Simulation summary

compound; symmetry; functional; result
K2Be2AmF8; No. 166; r²SCAN; "n-type DOS effective mass 0.36 m₀; effective density of states in the conduction band at 300 K 5.4e+18 cm⁻³; splitting between the lowest CB and the next like-spin CB 2.24 eV; separation between the spin-up and spin-down conduction band minima 0.56 eV; hole DOS effective mass 33 m₀; N_V (300 K) 4.7e+21 cm⁻³"
Bi2(O2)F6; No. 14; r²SCAN; "n-type DOS effective mass 17 m₀; effective density of states in the conduction band at 300 K 1.7e+21 cm⁻³; splitting between the lowest CB and the next like-spin CB 0.00 eV; hole effective mass m_h* 4.2 m₀; hole DOS effective mass 3.2 m₀; N_V (300 K) 1.4e+20 cm⁻³"
K2SnBr6; No. 128; r²SCAN+rVV10; "n-type DOS effective mass 0.48 m₀; effective density of states in the conduction band at 300 K 8.3e+18 cm⁻³; energy offset of the second conduction band from the first 0.85 eV; hole effective mass m_h* 1.8 m₀; hole DOS effective mass 3.6 m₀; N_V (300 K) 1.7e+20 cm⁻³"
NaLi2GaSb2; No. 26; r²SCAN; "n-type DOS effective mass 0.80 m₀; effective density of states in the conduction band at 300 K 1.8e+19 cm⁻³; energy offset of the second conduction band from the first 0.00 eV; hole effective mass m_h* 0.42 m₀; hole DOS effective mass 1.2 m₀; N_V (300 K) 3.4e+19 cm⁻³"
CuFeCm2O6; No. 14; r²SCAN+U; "n-type DOS effective mass 3.9 m₀; effective density of states in the conduction band at 300 K 1.9e+20 cm⁻³; splitting between the lowest CB and the next like-spin CB 0.00 eV; separation between the spin-up and spin-down conduction band minima 1.53 eV; hole effective mass m_h* 2.1 m₀; hole DOS effective mass 4.9 m₀"
Fe2(SeO4)3; No. 14; r²SCAN+U; "n-type DOS effective mass 7.7 m₀; effective density of states in the conduction band at 300 K 5.3e+20 cm⁻³; splitting between the lowest CB and the next like-spin CB 0.00 eV; separation between the spin-up and spin-down conduction band minima 0.15 eV; hole effective mass m_h* 12 m₀; hole DOS effective mass 8.0 m₀"
Ag2MgScF7; No. 44; r²SCAN; "n-type DOS effective mass 0.61 m₀; effective density of states in the conduction band at 300 K 1.2e+19 cm⁻³; energy offset of the second conduction band from the first 2.29 eV; hole effective mass m_h* 20 m₀; hole DOS effective mass 15 m₀; N_V (300 K) 1.5e+21 cm⁻³"
PrLuSe3; Cmcm; r²SCAN+rVV10; "n-type DOS effective mass 0.58 m₀; effective density of states in the conduction band at 300 K 1.1e+19 cm⁻³; energy offset of the second conduction band from the first 0.75 eV; hole effective mass m_h* 0.60 m₀; hole DOS effective mass 0.69 m₀; N_V (300 K) 1.4e+19 cm⁻³"